First-principles data

r2SCAN meta-GGA gives the (100) surface of LaIr2Ge2 (space group P4/nmm) (4.3 Å film) an E_surf of 1.36 J/m^2.
PBEsol+DMFT predicts that a neutral Li interstitial in LiBa3Ru2O9 (space group P-3m1) (30-atom cell) has a highest long-lived on-site d-electron moment in the paramagnetic (PM) phase of 1.806 μB and a highest instantaneous on-site magnetic moment of the d electrons of 2.315 μB.